DFT results

Crystal  Case  Theory  Remark  Ca segregation energy relative to the film centre, negative when favourable [eV per Ca]
unsupported ultrathin film of rutile-phase TiO2 (P42/mnm) consisting of 6 cation planes parallel to (110)  2×1 cell, bare, 1 Ca on Ti sites and 1 O vacancy per 38 Å² cell, dopants in the outermost cation layer  one-shot HSE06 on r2SCAN+rVV10 orbitals and geometries  the same calculation in r2SCAN+rVV10 missed its lab check  -1.423